First-principles data

According to HISS, a-InGaZnO (In:Ga:Zn = 4:2:3) with one O atom replaced by N (remark: a learned potential made the glass; not checked against measurements, and a related check on crystals missed; a single hole may be bound too weakly) has a standard deviation over sites of the effective correlation energy U of 0.64 eV.